BiTiO3 [R-3c] by DFT-PBEsol (remark: without LO-TO splitting) → highest phonon wavenumber at q = 0 (without LO–TO splitting) 642 cm-1